## cinnabar-type CdTe, +0.75% isotropic strain within the (0001) plane
PBE results
calculated VBM–CBM gap: 0.00 eV
expt.: unstrained CdTe (phase not stated): band gap 1.5 eV (rounded value)

## BaSrTi2O6 (space group #225), +1% axial strain in the [110] direction
PBE results
remark: doubtful
hole eff. mass (directional harmonic avg.): 1.195 m₀